Calculated properties

Crystal, Space group, Theory, Width of the hyperbolic frequency range [eV], Mean imaginary part of the interband dielectric function from 800 to 2500 nm
La₂Pt₄Zn₃Ga, P4̄m2, r2SCAN meta-GGA, 0.00, 46
SrIn₂Ga, Amm2, r2SCAN meta-GGA, 0.00, 44